First-principles data

Ti2CuB2 in No. 127 by r²SCAN → density 5.607 g/cm³, mean distance to the nearest neighbour 2.095 Å, lattice constant a 5.757 Å, lattice constant c 3.232 Å, mean distance from the Cu site to its 12 nearest neighbours 2.558 Å
ZrPt2S4Se2 in No. 8 by r2SCAN+rVV10 → density 6.571 g/cm³, mean distance to the nearest neighbour 2.438 Å, lattice constant a 11.96 Å, lattice constant b 3.625 Å, lattice constant c 10.02 Å, β of the conventional cell 116.7 °
La2IrGaSb in No. 123 by r²SCAN → density 7.508 g/cm³, mean distance to the nearest neighbour 2.790 Å, lattice constant a 5.552 Å, lattice constant c 4.747 Å, mean distance from the Ir site to its 2 nearest neighbours 2.373 Å
Mg2Li in No. 15 by r²SCAN → density 1.435 g/cm³, mean distance to the nearest neighbour 3.038 Å, lattice constant a 9.201 Å, lattice constant b 5.527 Å, lattice constant c 5.926 Å, β of the conventional cell 121.4 °
La3TlIn in Imm2 by r²SCAN → density 7.468 g/cm³, mean distance to the nearest neighbour 3.172 Å, mean distance from In to its 9 nearest neighbours 3.375 Å, mean distance from Tl to its 9 nearest neighbours 3.379 Å
indium orthotantalate in No. 65 by HSE06 → density 8.074 g/cm³, mean distance to the nearest neighbour 2.000 Å, lattice constant a 6.740 Å, lattice constant b 6.995 Å, lattice constant c 3.139 Å, mean distance from the In site to its 6 nearest neighbours 2.154 Å
Zn2YSnN in No. 123 by PBEsol → density 6.844 g/cm³, mean distance to the nearest neighbour 2.361 Å, lattice constant a 4.302 Å, lattice constant c 4.619 Å, mean distance from the Zn site to its 2 nearest neighbours 2.151 Å
InAlN2 in No. 25 by r²SCAN → density 5.507 g/cm³, mean distance to the nearest neighbour 1.992 Å, lattice constant a 3.299 Å, lattice constant b 3.299 Å, lattice constant c 14.11 Å, mean distance from the N site to its 4 nearest neighbours 2.032 Å
zinc-blende cadmium monosulfide, -0.5% biaxial strain in the (110) plane by r²SCAN → density 4.735 g/cm³, mean distance to the nearest neighbour 2.543 Å, shortest distance from Cd to its first shell of neighbours 2.543 Å, longest distance from Cd to its first shell of neighbours 2.544 Å, strain normal to the (110) plane 0.520 % [experiment: unstrained CdS (cubic, F-43m): density = 4.82 g/cm³]
Pd4AgGaP in No. 123 by r²SCAN → density 9.920 g/cm³, mean distance to the nearest neighbour 2.536 Å, lattice constant a 3.954 Å, lattice constant c 6.790 Å, mean distance from the Ag site to its 12 nearest neighbours 2.797 Å
chalcopyrite copper indium disulfide in No. 122 by r²SCAN → density 4.746 g/cm³, mean distance to the nearest neighbour 2.356 Å, lattice constant a 5.521 Å, lattice constant c 11.13 Å, mean distance from the S site to its 4 nearest neighbours 2.401 Å [experiment: density = 4.75 g/cm³ (chalcopyrite), a = 5.528, c = 11.08 Å (chalcopyrite, 298 K)]
TiPd3 in I4/mmm by r²SCAN → density 10.27 g/cm³, mean distance to the nearest neighbour 2.757 Å, lattice constant a 3.906 Å, lattice constant c 7.783 Å, mean distance from the Ti site to its 12 nearest neighbours 2.758 Å
CdGaAsO in No. 160 by r²SCAN → density 5.811 g/cm³, mean distance to the nearest neighbour 2.125 Å, lattice constant a 3.857 Å, lattice constant c 18.17 Å, mean distance from the O site to its 4 nearest neighbours 2.221 Å
Rb2LaYO4 in P2/m by HSE06 → density 5.223 g/cm³, mean distance to the nearest neighbour 2.495 Å, lattice constant a 6.252 Å, lattice constant b 3.604 Å, lattice constant c 6.853 Å, β of the conventional cell 107.7 °
In4Sb3P in P-43m by r²SCAN → density 5.441 g/cm³, mean distance to the nearest neighbour 2.698 Å, lattice constant a 6.391 Å, mean distance from P to its 4 nearest neighbours 2.625 Å, mean distance from Sb to its 4 nearest neighbours 2.818 Å
Sc3Ag2Ir in No. 164 by PBEsol → density 8.281 g/cm³, mean distance to the nearest neighbour 2.831 Å, lattice constant a 4.666 Å, lattice constant c 5.773 Å, mean distance from Ir to its 8 nearest neighbours 2.840 Å, mean distance from Ag to its 8 nearest neighbours 2.883 Å
Ce2Co2Si3Ge3 in No. 5 by r²SCAN → density 6.902 g/cm³, mean distance to the nearest neighbour 2.409 Å, lattice constant a 5.913 Å, lattice constant b 9.631 Å, lattice constant c 5.917 Å, β of the conventional cell 90.74 °
Ba4SbTe2I in I4/mmm by HSE06 → density 4.914 g/cm³, mean distance to the nearest neighbour 3.467 Å, lattice constant a 7.059 Å, lattice constant c 14.29 Å, mean distance from the I site to its 6 nearest neighbours 3.615 Å
MoPtNi2 in Pmm2 by r²SCAN → density 13.17 g/cm³, mean distance to the nearest neighbour 2.547 Å, lattice constant a 2.693 Å, lattice constant b 4.256 Å, lattice constant c 4.492 Å, mean distance from the Pt site to its 12 nearest neighbours 2.641 Å
Ag2CdGeSe4 in I-4 by r²SCAN → density 5.617 g/cm³, mean distance to the nearest neighbour 2.485 Å, lattice constant a 6.061 Å, lattice constant c 11.53 Å, mean distance from the Se site to its 4 nearest neighbours 2.588 Å
full-Heusler MnCo2Sn, +3% biaxial strain in the (001) plane by r²SCAN → density 8.911 g/cm³, mean distance to the nearest neighbour 2.605 Å, shortest distance from Mn to its first shell of neighbours 2.605 Å, longest distance from Mn to its first shell of neighbours 2.605 Å, strain normal to the (001) plane -2.838 %
Cu3Au-type ScIr3 by r²SCAN → density 17.05 g/cm³, mean distance to the nearest neighbour 2.777 Å, lattice constant a 3.927 Å, mean distance from the Sc site to its 12 nearest neighbours 2.777 Å
KSnAs in No. 156 by r²SCAN → density 4.043 g/cm³, mean distance to the nearest neighbour 2.918 Å, lattice constant a 4.131 Å, lattice constant c 6.468 Å, mean distance from the K site to its 3 nearest neighbours 3.296 Å
lanthanum sulfofluoride in No. 187 by r²SCAN → density 5.298 g/cm³, mean distance to the nearest neighbour 2.631 Å, lattice constant a 4.133 Å, lattice constant c 4.025 Å, shortest distance from La to another atom 2.386 Å [experiment: LaSF (tetragonal PbFCl type, P4/nmm): density = 5.54 g/cm³ (298 K, directly measured, not X-ray)]